{"compound": "InVO4(010) [Cmcm]/CdSnP2(101) [I-42d] heterojunction", "method": "r²SCAN+rVV10 with HSE06 band edges", "valence-band edge of InVO4 above that of CdSnP2 [eV]": -2.82, "conduction-band edge of InVO4 above that of CdSnP2 [eV]": 0.631}
{"compound": "YGe3(010) [Cmcm] contact to GaAs(100) [F-43m], lattice match 2", "method": "r²SCAN+rVV10 with HSE06 band edges", "remark": "this method failed a lab check: a barrier's change between two metals on one substrate", "Schottky barrier Φn [eV]": 0.686, "Schottky barrier Φp [eV]": 0.620}
{"compound": "film of SrMg(100) [Pm-3m] on Cu(111) [Fm-3m], lattice match 4", "method": "r²SCAN+rVV10", "work of separation [J m⁻²]": 2.17, "minimum interfacial distance [Å]": 2.45, "work function of SrMg minus that of Cu [eV]": -1.44}
{"compound": "ZnCdS (Zn fraction 0.1875)/In0.125Al0.0625Ga0.8125As heterojunction on a (110) Ge substrate", "method": "HSE06+SOC", "remark": "this method failed a lab check: barrier for electrons", "conduction-band edge of In0.125Al0.0625Ga0.8125As above that of Zn0.1875Cd0.8125S [eV]": 0.412}